DFT results

Ru₂TaHf(1 1 1) slab [Fm3̄m, #225] / DFT-r2SCAN / E_vac − E_F: 3.38 eV
MgIr3Ge2 [Pnma], (210) surface / DFT-r2SCAN / E_vac − E_F: 4.78 eV
ScPbS₂(101̄1) slab [R3̄m, #166] / DFT-r2SCAN / E_vac − E_F: 4.37 eV
GaFe₄Mn(1 0 0) slab [P1̄, #2] / DFT-r2SCAN / E_vac − E_F: 4.60 eV